[r2SCAN shifted to the HSE06 gap] Sr2AcGaO5 [I4/mcm]: refractive index in the long-wavelength limit = 1.92, electronic contribution to the dielectric constant = 3.70, real part of the complex refractive index at 589 nm = 1.95, zero-frequency electronic birefringence Δn(0) = 0.016, optical birefringence at 589 nm = 0.018, Abbe's number = 44